First-principles data

| Compound | Symmetry | Case | Functional | Remark | Result |
|---|---|---|---|---|---|
| Au-Cu-Sn compound AuCu2Sn3 | R-3c | neutral vacancy on the Cu sublattice, supercell of 24 atoms | HISS | - | electronic DOS in a window of about ±0.4 eV centered on the Fermi energy 0.291 states/eV per atom |
| Fe-Co-Ni compound FeCo4Ni2 | Cm | - | GGA-PBEsol | - | lattice constant a 4.243 angstrom; unit cell dimension b 2.451 angstrom; c 14.18 angstrom; theoretical density 9.260 g/cm³; avg. NN distance r_NN 2.444 angstrom; mean bond length at the Fe site for 12-fold coordination 2.469 angstrom |
| Cu2CdGeS3Te | Cm | (0 1 0) face, 15.8-Å-thick slab | r2SCAN-L | doubtful: it includes the strain energy of another functional's geometry | E_surf 0.4 J/m^2 |
| CuSiF6 | P-1 | neutral F interstitial, 32-atom cell, from the pure elements | r2SCAN+D4 | - | formation enthalpy 1.5 eV |
| Sc4CSeS2 | Cmmm | - | PET-MAD-S 1.6 (machine-learned potential) | - | formation enthalpy -1.8 eV/atom |
| scheelite-type zirconium orthosilicate | - | Ir replacing Si, doped with 12.5% iridium | HSE | - | theoretical HOMO-LUMO energy gap ΔE_HL 1.799 eV; total magnetic moment per cell 1 Bohr magnetons; maximum atom-resolved spin moment 0.683 Bohr magnetons |
| Ti-In compound Ti3In | P4/mmm | - | r²SCAN | - | lattice constant a 3.283 angstrom; c 6.729 angstrom; theoretical density 5.916 g/cm³; avg. NN distance r_NN 2.834 angstrom; mean bond length at the Ti site for 8-fold coordination 2.845 angstrom |
| magnesium yttrium palladium phosphide MgYPd5P2 | P4/mmm | neutral O interstitial, supercell of 36 atoms | HSE | - | electronic DOS in a window of about ±0.4 eV centered on the Fermi energy 0.203 states/eV per atom |
| LN-type zinc metastannate | - | P replacing Zn, 1 of 8 replaced | GGA-PBEsol | - | energy of substitution 2.5 eV |
| ZrTa2Nb3 | P4/mmm | - | HSE | - | theoretical VBM–CBM gap 0.0 eV |
| iron aluminum germanide FeAlGe | P4/nmm | (0 0 1) face, 21.9-Å-thick slab | r2SCAN+rVV10 | - | theoretical VBM–CBM gap 0.0 eV |
| ZnSe | Fm-3m | - | GGA-PBEsol | - | electronic DOS in a window of about ±0.4 eV centered on the Fermi energy 0.376 states/eV per atom |